{"compound": "NTa", "space_group": "P-62m", "system": "bound B–vacancy pair, with the vacancy on the N site,", "method": "RPBE on rescaled r²SCAN geometries", "remark": "not checked against measurements", "log₁₀(N_vac/N_host) for a trapped B fraction of 0.5 at T = 100 °C": -57.8, "log₁₀(N_vac/N_host) for a trapped B fraction of 0.5 at T = 400 °C": -31.8, "log₁₀(N_vac/N_host) for a trapped B fraction of 0.5 at T = 800 °C": -19.7}
{"compound": "α-cristobalite SiO2(101) with 4.9 single silanols per nm²", "system": "reaction O-Ta(NMe2)4* + NH2 → O-Ta(NMe2)3(NMeCH2)* + NH3 (hydrogen abstraction by a radical; following O-H* + Ta(NMe2)5 → O-Ta(NMe2)4* + HNMe2; the grafted Ta is bonded to one O of the surface), 1.63 nm² cell", "method": "HSE06-D3(BJ)//r²SCAN+rVV10", "remark": "not checked against measurements; no other adsorption site was searched", "pre-reaction adsorption energy (negative = energetically favorable) [eV]": -0.08}
{"compound": "amorphous In-Zn-O with In:Zn = 1:1", "system": "O atom (bonded to 4 In; 3.45 Å from the defect) at an O vacancy holding one H (charge -1; as H on metal; the missing O was bonded to 1 In and 3 Zn; nearest metals Zn at 2.2 Å, Zn at 2.2 Å, Zn at 2.2 Å, In at 2.3 Å and Zn at 2.7 Å)", "method": "r2SCAN", "remark": "not checked against measurements; a learned potential made the glass; it may ionize in a larger cell; metals trap two of the electrons, and in HSE06 such forms are almost never as stable as charge +1; without the cell's charged background, about 0.2 eV higher per unit of positive charge; with the core hole its sign may differ", "initial-state O 1s core-level binding energy shift relative to the O average in the defect-free film [eV]": -0.13, "initial-state O 1s core-level binding energy shift relative to the same atom in the defect-free structure [eV]": 0.06}
{"compound": "GaSb", "space_group": "F-43m", "system": "isotropic in-plane tensile strain, (111) orientation, out-of-plane lattice spacing optimized", "method": "r2SCAN", "volume strain ε_V at 0.8% in-plane biaxial strain [%]": 1.3, "volume strain ε_V at 2% in-plane biaxial strain [%]": 3.2, "volume strain ε_V at 4% in-plane biaxial strain [%]": 6.4, "volume strain ε_V at 6% in-plane biaxial strain [%]": 9.7, "volume strain ε_V at 8% in-plane biaxial strain [%]": 12.9, "volume strain ε_V at 10% in-plane biaxial strain [%]": 16.3}